The reaction Si-O + HF → Si-F + H-O of one molecule with one Si-O bond in borosilicate glass with four B to 15 Si (modelled as Si30B8O72) (at one 1.63 Å bond picked as typical, with the attacked Si bonded to 4 O, and the leaving O to 2 Si at an angle of 124° to the bond) was studied in transition-state theory on r2SCAN+rVV10 (remark: not checked against measurements; the glass is a bond-switching model; may be several orders of magnitude too high; the highest of 2 saddles; no tunnelling or back reaction), where its log10 of the rate constant in s⁻¹ (once the molecule is beside the bond, 25 °C) equals -10.2 and its log10 of the rate per bond in s⁻¹ (in equilibrium with the gas at 1 bar, 25 °C) equals -10.6.